First-principles data

At the r²SCAN level, the (010) facet of Cu2GeO3 (Cc, monoclinic) (d_slab = 15.9 Å) (remark: doubtful: the cells may differ in a second way, such as a distortion that only some of them made, so their differences needn't come from the stated change) shows a surface energy of 0.67 J/m².
According to PET-OMat-S (machine-learned potential), the (110) facet of ordered W1.5Mo0.5Cr (P4/mmm, tetragonal) (d_slab = 6.5 Å) has a surface energy of 3.10 J/m².